Simulation summary

atomic Mo adsorbed on Mo(110) precovered with 4.5 CN per nm², periodic surface cell of 1.12 square nanometres by optB88-vdW//rev-vdW-DF2 (remark: the same calculation in rev-vdW-DF2 missed its lab check on clean surfaces) => formation energy against Mo(s) 0.43 eV, change in adsorption energy relative to the clean surface (positive = weaker binding) -0.60 eV